| formula | functional | remark | segregation energy relative to the most stable site in bulk Mo (negative = favourable) [eV] |
|---|---|---|---|
| H diffusion along the Σ3 (111)[1-10] symmetric tilt grain boundary in bcc Mo | GGA-PBEsol | the same calculation in r2SCAN missed its lab check | -0.98 |